Computed values

CrHfN₃Ti [Cm], iron dopant on a titanium site (Fe_Ti) (site 1 of 2), 1 in 6 by DFT (PBEsol) → density of states within about 0.4 eV of the Fermi level 0.379 states/eV per atom, spin polarisation near the Fermi level -22.92 %, net spin moment of the cell 14.33 μB, largest spin moment on one atom 2.800 μB
Pd7ZnAs2Te2 [C2/m], Ni substituting for Pd (6-fold site), 1 in 28 by DFT (PBEsol) → density of states within about 0.4 eV of the Fermi level 0.445 states/eV per atom
Ta2Nb5 [C2/m] by r²SCAN+SOC → density of states within about 0.4 eV of the Fermi level 1.302 states/eV per atom
In₃Ni₂ [P3̄m1], yttrium dopant on an indium site (Y_In) (6-fold site), 5.56% Y by DFT (PBEsol) → density of states within about 0.4 eV of the Fermi level 0.352 states/eV per atom
N₇Nb₄Ta₃ [Amm2] by MVS → density of states within about 0.4 eV of the Fermi level 0.053 states/eV per atom
SrIn5 [F-43m] by hybrid DFT (HSE06) → density of states within about 0.4 eV of the Fermi level 0.484 states/eV per atom
AuSb₅Sn₄ [Fmmm] by HSE03 → density of states within about 0.4 eV of the Fermi level 0.478 states/eV per atom
Cu₃Ni [R3̄m], platinum dopant on a copper site (Pt_Cu) (site 3 of 4), 16.7% Pt by DFT (r2SCAN) → density of states within about 0.4 eV of the Fermi level 0.715 states/eV per atom
Mg₄NiRh₃ [R3̄m] by AM05 → density of states within about 0.4 eV of the Fermi level 0.658 states/eV per atom
HfCoNiIn [F-43m] by DFT (r2SCAN) → density of states within about 0.4 eV of the Fermi level 0.292 states/eV per atom, spin polarisation near the Fermi level 27.97 %, largest spin moment on one atom 1.569 μB
RhSbY [F4̄3m] by hybrid DFT (HSE06) → density of states within about 0.4 eV of the Fermi level 0.707 states/eV per atom
Rh2NiInB [P4/mmm], neutral In-on-Rh antisite, 30-atom cell by DFT (r2SCAN) → density of states within about 0.4 eV of the Fermi level 0.412 states/eV per atom